Calculated properties

Task: estimate the r²SCAN result for Zr5NiSn3 (P63/mcm).
Answer: reflectance at 450 nm 46 %, reflectance at 550 nm 49 %, reflectance at 633 nm 46 % and reflectance at 650 nm 46 %